First-principles data

| Formula | Case | Theory | Remark | ν̃_harm [cm-1] |
|---|---|---|---|---|
| NH2-terminated α-cristobalite SiO2(101) (4.9 NH2/nm²) | band of the antisymmetric Hf-Cl stretch of Cl bonded to Hf (one mode per cell) at the reacting site after the step N-H* + HfCl4 → N-HfCl3* + HCl, in-plane cell area of 1.6 nm² | rev-vdW-DF2 | such values missed their lab check in r2SCAN+rVV10; one of several forms of this termination; the product may have lower forms; less sure, as it couples to atoms that were held | 307 |
| Si(100)-(2×1), with one H on each dimer atom | band of the symmetric C-H stretch of CH3 bonded to N (one mode per cell) at the reacting site after the step Si-H* + Hf(NEtMe)4 → Si-NEtMe* + HfH(NEtMe)3, 1.2 nm² cell | rev-vdW-DF2 | the product may have lower forms | 2866 |